Calculations on ScBN2 [P3m1, No. 156] with HSE06 yield a theoretical VBM–CBM gap of 3.3 eV. Calculations on Pt6GeSi2 [P31m] (+1.5% biaxial strain in the (0001) plane) with AM05 yield a theoretical VBM–CBM gap of 0.0 eV. Calculations on HfTi2VSi4 [Pmm2, No. 25] (at 2 GPa) with WC yield a theoretical VBM–CBM gap of 0.0 eV. With HSE06, we obtain for Ca2ZrTiO6 [P4mm, No. 99] a theoretical VBM–CBM gap of 4.6 eV.